Formula & Symmetry & System & Theory & Remark & Result \\
\hline
(100) SrZnSbF surface & P4/nmm, no. 129 & terminated by SrZnSbF over SrZnSbF & r2SCAN & - & filled surface-state level above E$_v$ 0.15 eV; tensile surface stress τ averaged over in-plane directions 0.0 N/m \\
(021) CsSmMnSe$_3$ surface & Cmcm, no. 63 & terminated by half a layer of Sm over Se & r2SCAN+rVV10 & 4f levels left out & filled surface-state level above E$_v$ 0.19 eV; tensile surface stress τ averaged over in-plane directions 0.2 N/m \\
iron(III) niobate (FeNbO$_4$) & C2/m, no. 12 & (100) facet, terminated by O over Nb & r2SCAN+U & - & filled surface-state level above E$_v$ 0.33 eV; tensile surface stress τ averaged over in-plane directions -0.4 N/m \\
C5H9ErN2O8 & C2221 & (100) surface, ending in half a plane of H6C4 over 2 H & r2SCAN+rVV10 & 4f levels left out & filled surface-state level above E$_v$ 0.57 eV; bulk CBM minus lowest unoccupied surface-state energy 0.14 eV; tensile surface stress τ averaged over in-plane directions 0.1 N/m \\